formula, system, functional, remark, longest intra-adsorbate Al-C bond length [angstrom], longest C-C bond length in the adsorbate [angstrom]
"Al(C₂H₅)₃ on the CH₃-modified Al₃Ta(110) slab (aluminum termination, initial CH₃ surface density 7.2 per nm²)", lateral cell area: 1.4 nm², rev-vdW-DF2, it may split as it lands; the layer has a lower arrangement that the search missed, 2.00, 1.54